ZnCN2 in I-42d; r2SCAN; elongation of the equilibrium crystal shape: 2.349; flatness of the Wulff construction: 1; surface area fraction of the dominant form on the equilibrium crystal shape: 74 %; mean surface energy of the equilibrium morphology: 0.54 J/m2; formation energy at a particle size of 5 nm: -0.083 eV/atom; Wulff crystal sphericity: 0.80
(10-11)-oriented RuFe3Sc2 surface in P63/mmc; r2SCAN+rVV10; work function: 3.5 eV